formula & system & functional & remark & result \\
\hline
freestanding (111)-oriented HfO2 thin film 6 cation layers thick, cut from the ferroelectric orthorhombic Pca2_1 phase & polar axis c, 1 OH⁻ on the positive face and 1 H⁺ on the negative face, with 2 Y for Hf and 1 O vacancy per 45 Å² cell, dopants in the middle layers & PBEsol on r2SCAN+rVV10 geometries & not checked against measurements & solution energy E_sol with respect to C-type Y2O3 and monoclinic HfO2 0.317 eV per Y \\
M-phase (P21/c) ZrO2 (111) film with 6 layers of metal ions and vacuum on both sides & bare slab, 2 Y_Zr + 1 V_O per 49 Å² cell, Y in the middle layers & PBEsol on r2SCAN+rVV10 geometries & not checked against measurements & solution energy E_sol with respect to C-type Y2O3 and monoclinic ZrO2 0.629 eV per Y; absolute value of the change in the vacuum potential jump on dopant incorporation 0.22 eV \\
freestanding (111)-oriented Hf0.5Zr0.5O2 thin film 6 cation layers thick, cut from the ferroelectric orthorhombic Pca2_1 phase & c polar axis, Hf and Zr ordered in alternate planes, 1×2 lateral cell, 2 pairs of OH⁻ (positive face) and H⁺ (negative face), 2 Y at Hf sites plus 1 O vacancy per 91 Å² cell, dopants in the innermost layers & PBEsol on r2SCAN+rVV10 geometries & not checked against measurements & solution energy E_sol with respect to C-type Y2O3 and monoclinic HfO2 0.576 eV per Y \\